adsorbed C2H5 on Mo(111) was studied in rev-vdW-DF2, where its d_min(C–Mo), adsorbate C to surface Mo equals 2.24 Å, its longest intra-adsorbate C-H bond length equals 1.13 Å and its carbon–carbon bond length in the adsorbate equals 1.53 Å.